Computed values

Compound & System & Theory & Remark & Result \\
\hline
the Σ49 (9-14)[11-2] symmetric tilt grain boundary in fcc Ir & - & r2SCAN & - & min. Ir-Ir interatomic distance, d_min 2.36 Å \\
wurtzite AlN doped with 41.7% Sc on the cation sites, with the dopants aligned in continuous columns along the c axis & stress-free, Al28Sc20N48 cell, single domain & LDA & - & piezoelectric coefficient d33 64.6 pm/V; piezoelectric coefficient d31 -21.8 pm/V; piezoelectric coefficient d15 -2.1 pm/V; clamped-film piezoelectric coefficient d33,f along c 22.99 pm/V \\
Cu(111) clean surface & reaction Et* → CH2=CH2* + H* (ligand's decomposition on a metal; following C2H6 → Et* + H), 0.88 nm² cell & r2SCAN+rVV10 & - & net charge of the reacting H atom from Bader analysis of the transition state -0.15 e \\
underdense amorphous InGaZnO4 of density 5.53 g/cm³ & Ga atom (neighbours O at 1.83, 1.85 and 1.90 Å; nearest metal Zn at 2.87 Å; 1.69 Å from the defect) with the most spin in its sphere at an O vacancy (charge +1; the missing O was bonded to 1 In, 1 Ga and 1 Zn; nearest metals Ga at 1.7 Å, Zn at 1.9 Å, In at 2.3 Å, Ga at 2.8 Å and Ga at 3.3 Å) & HSE06 on r2SCAN geometries & a learned potential made the glass; this form is never the stable one in HSE06 & s contribution to the local spin moment in the PAW sphere 0.086 electrons; p-electron spin moment of the atom within its PAW sphere 0.101 electrons; d-orbital spin population in the atom's PAW sphere 0.012 electrons \\
gas-phase dissociative ionization e⁻ + SiCl(NHMe) → Si(NHMe)⁺ + Cl + 2 e⁻ & - & PBE0-D3(BJ)//ωB97X-D3(BJ) & not checked against measurements & thermodynamic threshold (T = 0 K) 11.22 eV \\
amorphous SiO2 with 4.1 OH/nm² & MoO2Cl2 adsorbed on a full inhibitor layer of methanesulfonic acid (bound by MeSO3H + OH* → CH3SO3* + H2O; 3.4 per nm²), less one molecule per cell,, 1.45 nm² cell & ωB97M-V//r2SCAN+rVV10 & not checked against measurements; one patch of a glass that a learned potential made; the slab has a lower form & non-dissociative adsorption energy (negative if bound) -0.74 eV \\
perovskite SrTiO3 with 1 Ti replaced by Ga and 1 O by F in a supercell of 4 formula units & lowest arrangement found, stress-free, space group Pm, pseudocubic axes a ≤ b ≤ c & LDA & not checked against measurements & unit cell parameter a 3.828 Å; b-axis lattice constant 3.857 Å; c lattice parameter 3.888 Å; V/Z 57.39 Å3; average cation–anion–cation bond angle between linked octahedra 169.0 ° \\
gaseous CH2Ph & name: benzyl radical & binary-encounter-Bethe (BEB) theory on Hartree-Fock orbitals with an ωB97M-V threshold & not checked against measurements & σ_ion (total, electron impact, 50 eV) 14.0 Å²; σ_ion (total, electron impact, 70 eV) 14.9 Å²; σ_ion (total, electron impact, 100 eV) 14.5 Å²; σ_ion (total, electron impact, 200 eV) 11.5 Å²; σ_ion (total, electron impact, 500 eV) 6.72 Å²; σ_ion (total, electron impact, 1000 eV) 4.08 Å² \\
SnCl4 + Al(CH3)3 → Sn(CH3)Cl3 + Al(CH3)2Cl (gas-phase ligand exchange) & - & ωB97X-D3(BJ) & - & R_Sn–Cl (reacting bond in reactant 1) 2.28 Å; Mayer bond order of the first reactant's reacting tin–chlorine bond 1.04; Sn partial charge in the first reactant (Hirshfeld scheme) 0.56 e; Al–C interatomic distance for the bond undergoing reaction in the second reactant 1.96 Å; Mayer bond order (MBO) of the reactive Al–C bond in the second reactant 1.05; Al Hirshfeld charge (reactant 2) 0.59 e \\
TaCl3* → TaCl2* + Cl* on the N-terminated ε-TaN(10-11) surface & - & optB88-vdW//rev-vdW-DF2 & the same calculation in rev-vdW-DF2 missed its lab check & reaction barrier measured from the adsorbed reactant 0.28 eV; apparent activation energy relative to the gas-phase reactant -5.42 eV \\
4H-CSi & H at an interstitial site, 4H polytype, charge 0, spin 1/2, about C3v symmetry, nucleus: C with 4 Si at 1.88 to 1.89 Å, 3.83 Å from the atom with the most spin, mean of 3 alike & HSE06 & this charge is never the stable one & smallest-magnitude principal value of the ¹³C hyperfine tensor 14.4 MHz; principal ¹³C hyperfine coupling constant of intermediate magnitude 14.4 MHz; largest-magnitude principal value of the ¹³C hyperfine tensor 19.8 MHz; core spin-polarisation contribution to the ¹³C Fermi contact term -1.51 MHz \\
H_i defect in amorphous In-Ga-Zn oxide, cation ratio In:Ga:Zn = 4:2:3 & charge -1, as a hydroxyl whose O is bonded to Zn at 1.99 Å, In at 2.24 Å, In at 2.44 Å, with the next O 2.35 Å from H & r2SCAN & a learned potential made the glass; this method's wavenumbers just missed their lab check & O-H stretching frequency in the harmonic approximation 3611 cm-1; d(O–H) 0.973 Å; QTAIM charge of H 0.57 e \\
Ag(111)/w-GaN(0001)/Ag(111) capacitor in short circuit & 8 cation planes thick, fcc Ag strained to fit the film, abrupt single-domain model & PBEsol on r2SCAN+rVV10 geometries & the same calculation in r2SCAN+rVV10 missed its lab check; includes any change in the interface's bonding & n-type Schottky barrier for P away from the electrode relative to P toward it 0.79 eV \\
gas-phase reaction P(OtBu)3 → P(OH)(OtBu)2 + Me2C=CH2 & - & PBE0-D3(BJ) & not checked against measurements & enthalpy of reaction at 298 K 60.7 kJ mol⁻¹; ΔrS(298 K, 1 bar) 196 J/(mol K) \\
clean Ru(0001) surface & reaction [C2H2O2]H* + RuO4 → [C2H2O2]ORuO2(OH)* at a full inhibitor layer of acetic acid (bound by AcOH → C2H3O2* + ½ H2; 7.6 per nm²), 1.57 nm² cell, gas at 10 Pa & transition-state theory on rev-vdW-DF2//r2SCAN+rVV10 & not checked against measurements; each molecule is taken to wait as the bound ion; from a constrained structure, not a true saddle; with estimated vibrations & common logarithm of the rate coefficient for the reverse process (per second) at 250 °C 2.0 \\
the gas-phase dissociative ionization e⁻ + SiF(NH2) → SiF⁺ + NH2 + 2 e⁻ & - & r2SCAN-D4//ωB97X-D3(BJ) & not checked against measurements & thermodynamic threshold (T = 0 K) 12.03 eV \\